Calculated properties

| Crystal | Symmetry | System | Functional | Remark | Energy of formation [eV per atom] |
|---|---|---|---|---|---|
| BaZnCd2O4 | P4/mmm | - | DFT-PBE | - | -1.1 |
| SnRuBa2O6 | Fm-3m, cubic | - | SevenNet-0 (machine-learned potential) | - | -2.0 |
| Ga2Hg2SSe3 | - | isolated sheet | DFT-PBE | - | -0.2 |
| Ge4SnS3Te2 | I4mm, tetragonal | - | r2SCAN+SOC | doubtful: it includes the strain energy of another functional's geometry | -0.1 |